- cubic SrPbTi2O6 (Fm-3m, cubic): SevenNet-0+D3(BJ) (machine-learned potential) (remark: doubtful: the cell and its end members may not have kept one structure) energy of mixing from SrTiO3 and PbTiO3 in the Pm-3m structure 0.377 meV/atom